Task: estimate the DFT-PBEsol result for hexagonal Zr₄NiGaN₂ in P6̄m2.
Answer: volume 15 Å³/atom

Q: What does r²SCAN+D3(BJ) give for HfTiS3Se in Pm (+1% biaxial strain in the (100) plane)?
A: The volume is 22 Å³/atom.

Task: estimate the MACE-MPA-0 (machine-learned potential) result for hexagonal VCrPt₆ in P6̄m2.
Answer: volume 15 Å³/atom

Q: What does PET-OMat-S (machine-learned potential) give for tetragonal Sr₂Au₄AgSn₃ in P4̄m2?
A: The volume is 25 Å³/atom.

Q: What does DFT (r2SCAN) give for A15 Cr3Ru in Pm-3n?
A: The volume is 12 Å³/atom.

Task: estimate the DFT (r2SCAN) result for AgTlVF6 in F-43m.
Answer: volume 17 Å³/atom

Task: estimate the DFT-PBEsol result for In3Al2As2Sb3 in R3m.
Answer: volume 30 Å³/atom

Task: estimate the DFT-PBEsol result for monoclinic Ba₃Cu₄Sb₄ in C2/m.
Answer: volume 26 Å³/atom

Q: What does DFT-PBEsol give for Hf5In2N3 in R-3m?
A: The volume is 15 Å³/atom.

Task: estimate the DFT (r2SCAN) result for hexagonal Y₆FeBi₂ in P6̄2m.
Answer: volume 28 Å³/atom

Task: estimate the DFT (r2SCAN) result for monoclinic NiAgIn₂ in P2₁/m.
Answer: volume 18 Å³/atom

Task: estimate the hybrid DFT (HSE06) result for Ga2Al2PAs3 in P3m1.
Answer: volume 22 Å³/atom